Calculated properties

PBEsol run on Au3In2Sb [No. 63] finished: elastic Debye temperature = 159.7 K
LDA run on La5Sn2O12 [No. 12], neutral Sn vacancy, 38-atom cell, chemical potentials of the pure elements (remark: doubtful: it includes the strain energy of another functional's geometry) finished: formation energy = 9.80 eV